First-principles data

Hg3Zn2Se2Te3 in R3m, (11-20) surface, 8.9 Å film by DFT (PBE) => specific surface energy 0.1 J m-2
Pb2F2ClBr in #99 by DFT (PBEsol) => unit-cell edge length a 4.097 Å, unit cell dimension c 7.450 Å
SnTiSe4, In dopant on a Sn site in a sheet, In doping level: 25% by DFT (PBEsol) => vertical distance between the top and bottom atoms 3.208 Å, mean distance between the dopant and its 6 nearest neighbours 2.733 Å, ΔA_atom/A_atom -0.583 %
CuInSe2 in #31, (100)-oriented surface, 8.3 Å thick film by PBE+D3(BJ) (remark: doubtful: it includes the strain energy of another functional's geometry) => specific surface energy 0.5 J m-2
naquite (FeSi), Co dopant on a Fe site, Co doping level: 12.5% by DFT (PBEsol) => max. atomic spin moment m_s 0.202 μB
Li4BaN2 in #141 by DFT (PBE) => orientationally averaged effective hole mass (harmonic average) 2.104 m₀, Hill-averaged shear modulus G_H 20.10 GPa, Young's modulus (Voigt–Reuss–Hill average) 53.31 GPa, C11 115.0 GPa, C12 9.56 GPa
C15 LaRu2, neutral Ru monovacancy, 24-site supercell, μ_Ru at the Ru-rich limit by DFT (LDA) => formation energy 1.1 eV
Ni2AuSn in #63, (001)-oriented surface, 4.3 Å thick film by DFT (PBE) => vacuum work function 4.6 eV